We ran LAK on r2SCAN geometries on a Zn atom (bonded to 4 O; 3.53 Å from the defect) at interstitial H (charge -1; as a hydroxyl; nearest metals Ga at 2.3 Å, In at 2.5 Å, Ga at 2.5 Å, In at 2.6 Å and In at 2.9 Å) in amorphous phase of In-Ga-Zn-O with 3:2:1 cation stoichiometry (remark: such values missed their lab check; a learned potential made the glass; metals trap two of the electrons, and in HSE06 such forms are almost never as stable as charge +1; includes a lasting rearrangement of the glass) and found that its ⁶⁷Zn C_Q is -23.6 MHz.
When CH₃OH on CH₂CHCHCH₂/Ru(0001) at a precoverage of 2.0 CH₂CHCHCH₂/nm² (surface cell area 1.02 nm²) is calculated with rev-vdW-DF2 (remark: this method missed its lab check on clean surfaces), the surface binding energy of the adsorbate, E_b (negative if bound) is -0.57 eV.
When an ordered monolayer of the phosphonic acid C7H9O3P (R-PO(OH)2 → RPO3H* + ½ H2, R = benzyl) on bare W(110) (4.72 molecules per nm², 2 per cell) is calculated with optB88-vdW on rev-vdW-DF2 geometries (remark: not checked against measurements; noisy by about 0.05 eV), the WF of the uncoated surface is 5.06 eV.
We ran optB88-vdW//rev-vdW-DF2 on adsorbed HCHO on Ir(111) with preadsorbed Cl at 7.8 atoms/nm² (surface cell area 1.03 nm²) (remark: the same calculation in rev-vdW-DF2 missed its lab check on clean surfaces; the layer rearranges into a higher form than its reference, and a lower one may exist; an adsorbed state may be short-lived; the search may have missed a lower arrangement of the layer) and found that its surface binding energy of the adsorbate, E_b (negative if bound) is -0.40 eV and its ΔE_ads relative to the clean surface (positive = weaker adsorption) is 0.64 eV.
We ran PBEsol on HSE06 geometries on a Si dangling bond (backed by three C) with added SH (charge +1; spin moment 1 μB; 0.7 Å into the amorphous SiO2 from the interface at the Si face (0001) of 4H-SiC; nearest its centre are S at 0.8 Å, H at 1.3 Å and Si at 1.7 Å) in a stack of SiO₂ on 4H-SiC(0001) and (000-1) (remark: atoms' shifts narrowly missed their lab check; one small model of the interface) and found that its initial-state contribution to the defect-induced O 1s binding-energy shift of an atom 2.9 Å from the defect's center is 0.62 eV, its initial-state contribution to the defect-induced Si 2p binding-energy shift of an atom 2.9 Å from the defect's center is 0.55 eV, its defect-induced initial-state Si 2p binding-energy shift for one atom 3.0 Å from the defect center (lower-valued of 2 site types at that distance) is 0.55 eV, its initial-state contribution to the defect-induced Si 2p binding-energy shift ΔE_B of an individual atom 3.0 Å from the defect center (algebraically higher of 2 distinct shifts at that distance) is 0.71 eV, its initial-state contribution to the defect-induced C 1s binding-energy shift of an atom 3.2 Å from the defect's center is 0.75 eV and its initial-state contribution to the defect-induced O 1s binding-energy shift of an atom 3.2 Å from the defect's center is 0.58 eV.
When F substituting for O paired with Sr substituting for Hf in m-hafnium oxide (charge 0, spin 1/2, on the O site with 3 Hf at a mean 2.08 Å, about C1 symmetry, nucleus: O with 1 O at 2.09 Å and 4 Hf at 2.19 to 2.43 Å, 2.09 Å from the atom with the most spin) is calculated with HSE06 (remark: this charge is never the stable one), the isotropic hyperfine parameter a for ¹⁷O is -80.3 MHz, the anisotropic part b of the ¹⁷O hyperfine interaction (A∥ = a_iso + 2b) is -66.5 MHz, the ¹⁷O NQCC is -6.24 MHz, the nuclear quadrupole coupling asymmetry η is 0.05, the ∫(ρ↑ − ρ↓) dV over the atom's Voronoi cell is 0.406 electrons and the local s-channel spin population (PAW-sphere projection) is 0.012 electrons.
We ran r2SCAN on a Ga atom (bonded to 4 O; 2.94 Å from the defect) at interstitial H (charge -1; as H on metal; nearest metals In at 1.8 Å, In at 1.9 Å, Zn at 2.8 Å, Ga at 2.9 Å and Zn at 3.2 Å) in amorphous phase of In-Ga-Zn-O with 5:1:3 cation stoichiometry (remark: such values missed their lab check; a learned potential made the glass; usually not the lowest form at this charge) and found that its C_Q(⁷¹Ga) is -10.7 MHz and its asymmetry parameter of the nuclear quadrupole interaction is 0.84.
When polar orthorhombic (Pca21) Hf0.5Zr0.5O2 with N on 3.12% of the anion sites and F on 3.12% of the anion sites (stress-free, one quasi-random Hf16Zr16O60N2F2 cell, single domain, axis 1 the long one and 3 along the polarization as counted from fluorite) is calculated with r2SCAN+rVV10, the electronic (clamped-ion) part of the piezoelectric coefficient e33 is 0.61 C m⁻², the internal-strain contribution to the piezoelectric constant e33 is -1.82 C m⁻² and the clamped-ion C33 is 441 GPa.
When La substituting for Al in cubic Al3 As4 In1 in P4̄3m (alloy with ordered site occupancies) is calculated with r2SCAN, the Q_Bader(La), q = 0 is 1.67 e.
When an O atom (neighbours Ga at 1.82 Å (which has 4 O), Ga at 1.85 Å (4 O), In at 2.15 Å (5 O); 3.75 Å from the defect) at an O vacancy (charge +2; the missing O was bonded to 1 In, 1 Ga and 2 Zn; nearest metals Zn at 1.9 Å, Ga at 2.2 Å, In at 2.6 Å, Zn at 2.7 Å and Zn at 3.0 Å) in InGaZnO₄ (amorphous, low density, 4.75 g/cm³) (broadened by 1 eV, energy scale aligned to the experimental peak of ZnO) is calculated with r2SCAN with a full core hole (remark: such values missed their lab check; a learned potential made the glass; includes a lasting rearrangement of the glass), the oxygen K-edge absorption peak energy (5th of 5 peaks) is 547.2 eV.
When a regular Si-Si bond with added 2 H near the interface of SiO2 on relaxed Si0.25Ge0.75(001) (0.7 Å from interface 2 on the Si₀.₂₅Ge₀.₇₅ side) is calculated with TASK (remark: one site in one model; shallow levels aren't counted), the stable charge state for E_F from E_V to E_C in Si₀.₂₅Ge₀.₇₅ is 0.00 e.
We ran r2SCAN on an interstitial P atom in orthorhombic titanium monosilicide in Pnma (another low-energy site, P with 4 Ti and 2 Si neighbors, 1.85 Å from the nearest ideal Ti lattice position) and found that its minimum P-Ti distance is 2.21 angstrom and its minimum P-Si distance is 2.21 angstrom.
When a ferroelectric Pca2_1 ZrO₂(111) film sandwiched between Co(0001) electrodes under short-circuit conditions (monodomain layer 6 cation planes thick, abrupt junctions, hcp Co strained to be commensurate with it, P taken as the difference from cubic fluorite) is calculated with PBEsol on r2SCAN+rVV10 geometries (remark: not checked against measurements; an electrode reconstructed), the normal component of the electric field within the film (negative if directed against the polarisation) is 0.2 MV/cm.
When a C atom (bonded to N and 3 C; one of 2 alike) of intact adsorbed W(NtBu)2(NMe2)2 on clean (111) surface of copper (adsorbate coverage of 0.67 per nm²) is calculated with PBEsol ΔSCF on r2SCAN+rVV10 geometries (remark: its lab check passed, but had no case like this), the BE(C 1s) relative to the Fermi edge with single-line experimental calibration is 286.28 eV.
We ran ωB97X-D3(BJ) on the gas-phase abstraction Si(CH3)3(N(CH3)2) + O → Si(CH3)3(N(CH2)(CH3)) + OH and found that its O–H internuclear separation for the new bond in the second-listed product is 0.98 angstrom, its Mayer bond order of the new O-H bond in the second product is 0.99 and its O Hirshfeld charge (product 2) is -0.17 e.
We ran LAK on r2SCAN geometries on a Zn atom (bonded to 4 O; 3.82 Å from the defect) at an O vacancy (charge 0; the missing O was bonded to 1 In and 3 Zn; nearest metals Zn at 1.8 Å, Zn at 1.9 Å, In at 2.2 Å, Zn at 2.8 Å and Zn at 3.4 Å) in amorphous oxide of In and Zn in the atomic ratio 1:3 (remark: such values missed their lab check; a learned potential made the glass) and found that its ⁶⁷Zn C_Q is 22.2 MHz.
When the aqueous Si(GeH₃)(OH)₂-GeH₃ + HF reaction (Si–Ge cleavage, SiGe cluster model) (plus 6 explicit H2O, etchant conc. 1 M, proceeding associatively) is calculated with ωB97M-V/SMD//B3LYP-D4 (remark: this method missed its lab check), the ΔG_RC relative to isolated reactants (T = 25 °C) is 17.0 kJ mol⁻¹, the Gibbs free energy of the first transition state (Si-F bond formation) relative to the separated reactants at 25 °C is 54.5 kJ mol⁻¹, the free-energy difference at 25 °C (first intermediate, an adduct, minus separated reactants) is 40.4 kJ mol⁻¹, the ΔG‡(TS2) with respect to the separated reactants for Si–Ge bond scission at 25 °C is 45.7 kJ mol⁻¹, the relative Gibbs energy ΔG of INT2 (bond cleaved, incoming group bound to the central atom, 25 °C, separated reactants as zero) is 28.6 kJ mol⁻¹ and the free energy of the H-transfer transition state TS3 relative to the isolated reactants at 25 °C is 36.8 kJ mol⁻¹.
When RhCl(PF₃)₂* → Rh(PF₃)₂* + Cl* on Rh(211) already carrying 7.3 × 10¹⁴ CO/cm² (surface cell area 1.78 nm²) is calculated with rev-vdW-DF2 (remark: this method missed its lab check on clean surfaces' barriers; it may split as it lands), the activation energy from the adsorbed reactant is 0.14 eV.
When 2H-WS2 (P63/mmc) with Ru on 4.17% of the W sites (7.7×10²⁰ cm⁻³) (bulk layered crystal, periodic array of neutral dopants, at the undoped r2SCAN+rVV10 lattice, site symmetry mm2, no spin-orbit coupling) is calculated with LAK on r2SCAN+rVV10 geometries (remark: not checked against measurements; another form is close in energy, and other methods may prefer it), the dopant-induced CB edge shift (host-core reference) is 0.011 eV, the CBM spectral weight is 79 % and the ruthenium character of the conduction band edge is 2.9 %.
When rutile TiO2 with 1 Bi for Ti and 1 interstitial H in 16 formula units (lowest arrangement found, stress-free, space group P1, the ideal rutile cell's axes a ≤ b) is calculated with PBEsol (remark: the same calculation in r2SCAN+rVV10 missed its lab check; the rutile cell can't hold a distortion that may lower it; functionals disagree on how polar it is; the cell is polar, so this may be a frozen ferroelectric's response; undoped rutile TiO2 comes out much too soft), the soft-mode frequency ω_s in the a direction is 34 cm-1, the b-axis soft-mode frequency is 34 cm-1, the soft-mode frequency (E ∥ c) is 34 cm-1, the soft-mode dielectric strength normalised to the sum over all polar phonons (E ∥ a) is 0.16, the fraction of the b-axis ionic permittivity due to the soft mode is 0.31 and the soft-mode fraction of the ionic dielectric constant along c is 0.15.
We ran r2SCAN on B substituting for Si paired with the N vacancy in orthorhombic disilicon dinitride oxide in Cmc2₁ (energetically preferred configuration in each charge state) (remark: the pair may not be bound; not checked against measurements) and found that its lowest eigenvalue of the elastic dipole tensor in charge state -2, with the Fermi level at the VBM (positive for lattice expansion) is -4.3 eV, its intermediate principal value of the force dipole tensor (elastic dipole, positive for dilation of the crystal) in the -2 charge state, E_F at the valence band top is 7.2 eV and its maximum eigenvalue of the elastic dipole tensor P_ij for q = -2 and E_F = E_VBM (positive = expansive) is 12.0 eV.
We ran HSE06 on r2SCAN geometries on an O atom (bonded to 3 Ga; 2.61 Å from the defect) at an O vacancy holding two H (charge +2; as one H on metal and a hydroxyl; the missing O was bonded to 3 Ga; nearest metals Ga at 1.7 Å, Ga at 2.1 Å, Ga at 2.9 Å, Ga at 3.3 Å and Ga at 3.4 Å) in amorphous Ga2O3 (remark: such values missed their lab check; a learned potential made the glass) and found that its C_Q(¹⁷O) is 5.83 MHz.
When Ca substituting for Al paired with Sc substituting for Al in wurtzite aluminum nitride (charge +1, spin 1, about Cs symmetry, nucleus: Al with 4 N at 1.85 to 1.94 Å, 1.94 Å from the atom with the most spin, mean of 2 alike) is calculated with PBEsol on HSE06 geometries, the ²⁷Al C_Q is 7.93 MHz and the ∫(ρ↑ − ρ↓) dV over the atom's Voronoi cell is 0.001 electrons.
When the band of the O-H stretch of OH bonded to Hf and Si (one mode per cell) at the reacting site after the step La-O-H* + HfCl4 → La-O-HfCl3* + HCl (earlier: LaCp3 binds at O-H and loses Cp as CpH, then H2O replaces the grafted group's Cp with OH, releasing CpH (twice)) on α-cristobalite SiO2(101) with 4.9 single silanols per nm² (1.6 nm² cell) is calculated with rev-vdW-DF2 (remark: not checked against measurements; the product may have lower forms), the IR intensity per cell with the field normal to the surface is 6.5 km/mol.
When interstitial B in Ti2AlN in P63/mmc (under 1 bar each of B2H6 and H2, if no compound forms) is calculated with RPBE on rescaled r2SCAN geometries (remark: not checked against measurements; beyond the dilute limit, so only a formal value), the log10 of the boron solubility (atoms per host atom) at 800 °C is 0.7.
We ran TASK on an O vacancy near the interface of HfO2 on GaAs(110) (5.4 Å into the amorphous HfO2 from interface 1, the upper (110) face of GaAs against HfO2, at a site bonded to 3 Hf) (remark: one site in one model; the glass itself may hold the carrier; not converged with the cell's size; a lower structure may be missing; the same calculation in HSE06 missed its lab check) and found that its trap energy E_T − E_V for the +2/0 transition, with respect to the GaAs valence band is 1.15 eV.
We ran HSE06 on r2SCAN+rVV10 geometries on (Mg, W)-codoped w-GaN with Mg on 6.25% and W on 2.08% of cation sites (no applied stress, one quasirandom Ga₄₄Mg₃WN₄₈ supercell, single-domain homogeneous reversal by way of the h-BN-type structure) and found that its computed band gap (at the transition state) is 2.40 eV.
We ran TASK on r2SCAN+rVV10 geometries on WZ Al₀.₈₆Sc₀.₁₄N(0001) between W-terminated WN(0001) plates with no voltage across them (single-domain ordered alloy film of 8 cation planes, less abundant cation in zigzag chains, atomically sharp contacts to NiAs-type WN strained to the film) (remark: not checked against measurements) and found that its normal component of the electric field within the film (negative if directed against the polarisation) is 4.6 MV/cm.
We ran r2SCAN on InSb (F-43m) with Ge replacing 1.56% of the In atoms (2.3×10²⁰ cm⁻³) (neutral dopants in a periodic supercell, lattice constants fixed at the undoped r2SCAN+rVV10 values, without SOC) (remark: not checked against measurements; its carriers are neither clearly free nor bound) and found that its CB velocity ratio (doped/undoped, corrected for zone folding, at the E_F expected for 1 e⁻ per dopant) is 1.01, its fraction of spectral weight remaining in the unfolded conduction band at the one-electron-per-dopant filling level is 94 %, its Ge-derived fraction of the conduction band (CB) at the nominal Fermi level for one electron per impurity is 2.0 % and its host CB weight on the substitution site before doping (at E_F for one electron per dopant) is 0.8 %.
When Ca substituting for Al paired with Cl substituting for O in alpha-alumina in R3̄c (energetically preferred configuration in each charge state) is calculated with DD-r2SCAN (remark: the supercell may bias an open shell's anisotropy; not checked against measurements), the lowest eigenvalue of the elastic dipole tensor in charge state +2, with the Fermi level at the VBM (positive for lattice expansion) is 29.6 eV, the intermediate principal value of the force dipole tensor (elastic dipole, positive for dilation of the crystal) in the +2 charge state, E_F at the valence band top is 39.8 eV and the maximum eigenvalue of the elastic dipole tensor P_ij for q = +2 and E_F = E_VBM (positive = expansive) is 54.8 eV.
We ran r2SCAN with half a core hole on an O atom (neighbours In at 2.08 Å (which has 6 O), In at 2.17 Å (6 O), In at 2.28 Å (5 O), In at 2.29 Å (6 O)) in amorphous In-Zn oxide (In:Zn = 5:1) (defect-free, quenched sample 7, 1 eV broadening, energy scale calibrated to ZnO's measured peak) (remark: such values missed their lab check; a learned potential made the glass) and found that its photon energy at which the O K-edge absorption cross section first reaches 0.25 Mb is 531.60 eV, its O K-edge XAS centroid (528–548 eV) is 538.21 eV, its E_peak (O K-edge XAS, peak 1 of 3) is 533.5 eV, its O K-edge XAS peak position (peak 2 of 3) is 537.0 eV and its energy of the 3rd of 3 peaks in the O K-edge XAS spectrum is 546.0 eV.
We ran r2SCAN ΔSCF on HSE06 geometries on an O atom (bonded to 2 Hf at 2.12 to 2.20 Å and 2 Zr at 2.15 to 2.21 Å; 2.4 Å from the defect's centre; 5.2 Å into the orthorhombic Hf0.5Zr0.5O2 from the interface) at an O vacancy (charge -2; 5.9 Å into the orthorhombic Hf0.5Zr0.5O2 from the interface) in a stack of (100)-oriented orthorhombic Hf₀.₅Zr₀.₅O₂ on amorphous SiO₂ (remark: atoms' shifts narrowly missed their lab check; one small model of the interface; the alloy is an ordered stand-in) and found that its ΔBE O 1s vs. the mean reference line in pristine orthorhombic Hf₀.₅Zr₀.₅O₂ is -0.03 eV.